Calculated properties

| Crystal | Space group | Case | Method | Result |
|---|---|---|---|---|
| Ba₆Mg₂Bi | No. 189 | (112̄0) facet | RPBE | RPBE adsorption energy of N -1.06 eV |
| La₂Ir₂O | No. 227 | - | r2SCAN meta-GGA | E_f -1.58 eV/atom |
| MoPd2 | P2/m | - | r2SCAN meta-GGA | D_calc 11.42 g cm⁻³; energy relative to competing phases 55 meV atom⁻¹; cohesive energy of the solid 4.63 eV/atom; density of states at the Fermi energy 0.74 per eV per atom |
| BiSbO₃ | No. 129 | - | r²SCAN+D4 | magnetic moment 0.00 Bohr magnetons per atom |
| NbPo₂ | No. 194 | scheme: MBD-FI, parts: layers | HSE06+TS (on r²SCAN+rVV10's structures, with its gain from restacking) | interlayer binding energy at the HSE06+TS level 32.9 meV/Å² |
| CaBe₂As₂ | No. 62 | - | r²SCAN+rVV10 | modulus of elasticity in shear 47 GPa; elastic modulus 116 GPa |
| Y2Si2O7 | Pnma | - | HSE06 hybrid DFT | calculated bandgap 7.02 eV |
| LaYCu₂O₂Se₂ | No. 99 | - | HSE06 hybrid DFT | calculated bandgap 2.36 eV |
| YZn | Cmcm | (111) surface | r2SCAN meta-GGA | specific surface energy 1.07 J/m² |
| YNbC₂ | No. 62 | - | r2SCAN meta-GGA | calculated bandgap 0.00 eV |
| BeWN2 | P63mc | - | DD-RSH-CAM with spin-orbit coupling | calculated bandgap 1.76 eV |
| Li₃B₂N₂ | No. 71 | - | r²SCAN+rVV10 | E_f -0.78 eV/atom |
| Mg23OsMo8O48 | R3 | - | HSE06 hybrid DFT | E_f -2.37 eV/atom |
| HfOs | No. 221 | (110) facet | r2SCAN meta-GGA | workfunction 4.55 eV |
| Ni₃Ga₂Ge | No. 19 | - | r2SCAN meta-GGA | calculated bandgap 0.00 eV |
| RuTaO5 | Cc | - | r2SCAN meta-GGA | D_calc 7.56 g cm⁻³; energy relative to competing phases 35 meV atom⁻¹; cohesive energy of the solid 6.09 eV/atom |
| Pb₂ZrTiO₈ | No. 13 | - | r²SCAN+rVV10 | D_calc 7.66 g cm⁻³; energy relative to competing phases 23 meV atom⁻¹; cohesive energy of the solid 5.61 eV/atom |
| Ca₃Ga | No. 63 | - | r2SCAN meta-GGA | magnetic moment 0.06 Bohr magnetons per atom |
| AlB2-type TiB₂ | - | (0001) facet | DFT (PBEsol) | specific surface energy 4.54 J/m² |
| Nb₅Ge₃B | No. 62 | (031) facet | r2SCAN meta-GGA | specific surface energy 1.78 J/m² |
| Ta₃SiTe₆ | No. 62 | neutral tellurium vacancy (V_Te), Te-rich regime | r²SCAN+rVV10 | ΔEf 2.64 eV |
| Ni₃SnN | No. 221 | (310) facet, spin-paired calculation | r2SCAN meta-GGA | workfunction 4.56 eV |
| Rb₂GaAlF₆ | No. 225 | - | r²SCAN+rVV10 | magnetic moment 0.00 Bohr magnetons per atom |
| Zn6Be21GeTe28 | R3 | - | r2SCAN meta-GGA | bulk modulus K 55 GPa |